DFT results

At the rev-vdW-DF2 level, O in place of one N atom 2.1 Å below the TiN(100) surface (remark: this method missed its lab check on pure metals; run without spin, though it may be magnetic; reference state: run without spin, though it may be magnetic) shows a segregation energy (from the like site 4.3 Å deep, negative if this site is favored) of 0.38 eV.

At the r2SCAN (VASP) level, Bi replacing P at the coherent twin interface with (111) twin plane in B1 P1 (F4̄3m, cubic) (rotational twin, charge state 0) (remark: not checked against measurements) shows a segregation energy (on the site nearest the fault plane, negative if bound) of -0.174 eV and a change in the fault energy per 1% of sites (of the P sites, estimated for a dilute random solution) of -0.7 mJ/m².

According to r2SCAN (VASP), He occupying an interstitial site at an APB on the (110) plane of Ga1 Sb1 (F4̄3m, cubic) (defect charge of 0) (remark: not checked against measurements) has a segregation energy (on the lowest site in the fault, negative if bound) of 0.037 eV and a segregation energy (on the lowest site near the fault, negative if bound) of -0.003 eV.

According to r2SCAN+rVV10 on rescaled rev-vdW-DF2 geometries, Ti in place of one N atom 0.8 Å below the N-terminated ε-TaN(10-11) surface (Ti displaced from the lattice site after relaxation) (remark: the same calculation in rev-vdW-DF2 missed its lab check on pure metals; reference state: metastable, as a structure with a displaced host atom lies over 1 eV lower) has a segregation energy (from the like site 4.8 Å deep, negative if this site is favored) of -6.83 eV.

At the RPBE on r2SCAN geometries level, substitutional Ta on the Ru site at the [001](110) unstable stacking fault in Al1 Ru1 (Pm3̄m, cubic) (remark: not checked against measurements; the straight path's top, though a path that relaxes sideways is lower) shows a segregation energy (on the site nearest the fault plane, negative if bound) of -0.060 eV and a segregation energy (on the lowest site near the fault, negative if bound) of -0.110 eV.

At the r2SCAN (VASP) level, antimony replacing ruthenium at the intrinsic stacking fault on the (111) plane in Ru (Fm3̄m, cubic) (remark: not checked against measurements; the reference site may not be converged) shows a segregation energy (on the site nearest the fault plane, negative if bound) of 0.781 eV and a segregation energy (on the lowest site near the fault, negative if bound) of -0.052 eV.

According to HSE06 on r2SCAN geometries, germanium replacing nitrogen at the intrinsic stacking fault on the (111) plane in B1 N1 (F4̄3m, cubic) (defect charge of -1) (remark: not checked against measurements) has a segregation energy (on the site nearest the fault plane, negative if bound, from the side of the polar fault on which the guest's energy is lower) of -0.237 eV.

According to HSE06 on r2SCAN geometries (VASP), Al on Ga's site at the antiphase boundary on (110) in GaP (F-43m) (after sliding sideways from the ideal structure, charge 0) (remark: not checked against measurements) has a segregation energy (on the site nearest the fault plane, negative if bound) of 0.305 eV and a segregation energy (on the lowest site near the fault, negative if bound) of 0.003 eV.